Within r2SCAN, WO3 (space group P-421m) is found to have a m* of holes parallel to the (001) plane of 1.1 m_0.

Within r²SCAN+rVV10, Cs2LiInP2 (space group Ibam) is found to have a m*$_h$,a of 0.57 m_0, a c-axis hole mass m$_h$,c of 0.89 m_0 and a hole effective mass along [010] of 5.2 m_0.

Within r²SCAN+rVV10, trigonal NaSrYCl$_6$ (space group P$\bar{3}$1c) is found to have a m* of holes parallel to the (001) plane of 6.5 m_0 and a c-axis hole mass m$_h$,c of 1.2 m_0.

Within r²SCAN+rVV10, CsHg3Cl7 (space group C2/m) is found to have a hole effective mass along [010] of 1.3 m_0, a hole mass 16° off [10$\bar{1}$] of 2.7 m_0 and a hole effective mass along [101] of 4.6 m_0.

rhombohedral Na$_3$WO$_3$F$_3$ (space group R3) was studied in r2SCAN, where its m* of holes parallel to the (001) plane equals 9.6 m_0.

Within r²SCAN+rVV10, monoclinic Ag$_3$Br$_2$Cl$_4$ (space group C2/m) is found to have a hole effective mass along [010] of 0.91 m_0, a hole mass 3° off [101] of 1.8 m_0 and a hole mass 8° off [10$\bar{1}$] of 3.8 m_0.

Within r²SCAN+U+rVV10, trigonal TlVSbCl$_6$ (space group P312) is found to have a m* of holes parallel to the (001) plane of 23 m_0 and a c-axis hole mass m$_h$,c of 12 m_0.

Within r²SCAN+U+rVV10, monoclinic InCrCl$_6$ (space group C2) is found to have a valence-band hole effective mass at an angle of 6° to the reciprocal axis c* of 10 m_0, a hole effective mass along [010] of 11 m_0 and a hole mass 6° off the a-axis of 20 m_0.

Within r2SCAN, Gd4GeO8 (space group Pnma) is found to have a c-axis hole mass m$_h$,c of 0.83 m_0.

Within r²SCAN+U+rVV10, orthorhombic Rb$_2$NiBr$_2$Cl$_2$ (space group Cmmm) is found to have a m*$_h$,a of 1.7 m_0 and a hole effective mass along [010] of 3.4 m_0.

Within r²SCAN+rVV10, monoclinic K$_3$NaTl$_2$Br$_6$ (space group C2/m) is found to have a hole effective mass at 5 degrees from the direction perpendicular to the bc plane of 2.2 m_0, a hole effective mass along [010] of 3.8 m_0 and a hole eff. mass (5° from c) of 7.4 m_0.

monoclinic Sr$_2$CeZrO$_6$ (space group P2$_1$/c) was studied in r2SCAN, where its valence-band hole effective mass at an angle of 5° to the reciprocal axis c* equals 4.0 m_0, its hole effective mass along [010] equals 5.6 m_0 and its hole mass 5° off the a-axis equals 5.6 m_0.

Within r2SCAN, orthorhombic Er$_2$Cu$_2$O$_5$ (space group Pna2$_1$) is found to have a c-axis hole mass m$_h$,c of 10 m_0, a m*$_h$,a of 11 m_0 and a hole effective mass along [010] of 18 m_0.

Within r2SCAN, monoclinic PbTi$_2$O$_6$ (space group C2/m) is found to have a hole eff. mass (7° from c) of 0.90 m_0, a hole effective mass along [010] of 3.8 m_0 and a hole effective mass at 7 degrees from the direction perpendicular to the bc plane of 3.8 m_0.

orthorhombic RbSr$_2$NbO$_5$ (space group Immm) was studied in r2SCAN, where its hole effective mass along [010] equals 1.8 m_0, its c-axis hole mass m$_h$,c equals 9.0 m_0 and its m*$_h$,a equals 16 m_0.

Within r²SCAN+rVV10, trigonal In$_3$OCl$_7$ (space group P3m1) is found to have a m* of holes parallel to the (001) plane of 6.4 m_0 and a c-axis hole mass m$_h$,c of 31 m_0.

Within r2SCAN, monoclinic silver vanadium phosphorus oxide (space group C2/m) is found to have a hole effective mass at 13 degrees from the direction perpendicular to the bc plane of 4.9 m_0, a hole effective mass along [010] of 6.0 m_0 and a hole eff. mass (13° from c) of 10 m_0.

NaBi2Cl7 (space group P-1) was studied in r²SCAN+rVV10, where its m$_h$* (11° from b) equals 1.5 m_0, its valence-band hole effective mass at an angle of 18° to the reciprocal axis c* equals 4.5 m_0 and its hole mass 20° off the a-axis equals 13 m_0.

Within r2SCAN, trigonal AcAlPuO$_6$ (space group P312) is found to have a m* of holes parallel to the (001) plane of 5.1 m_0 and a c-axis hole mass m$_h$,c of 7.0 m_0.

Within r2SCAN, orthorhombic KAuH$_2$ (space group Pnma) is found to have a m*$_h$,a of 3.5 m_0, a hole effective mass along [010] of 4.8 m_0 and a c-axis hole mass m$_h$,c of 12 m_0.

monoclinic Sr$_2$CeTcO$_6$ (space group P2$_1$/c) was studied in r2SCAN, where its hole effective mass along [010] equals 1.2 m_0 and its m*$_h$,a equals 1.6 m_0.

Within r2SCAN, monoclinic SrBiCuS$_3$ (space group P2$_1$/m) is found to have a hole effective mass along [010] of 0.54 m_0.

trigonal NaPbInCl$_6$ (space group P$\bar{3}$1c) was studied in r²SCAN+rVV10, where its m* of holes parallel to the (001) plane equals 2.2 m_0 and its c-axis hole mass m$_h$,c equals 0.93 m_0.

Within r2SCAN, hexagonal cadmium oxide (space group P6$_3$/m) is found to have a m* of holes parallel to the (001) plane of 3.6 m_0 and a c-axis hole mass m$_h$,c of 0.38 m_0.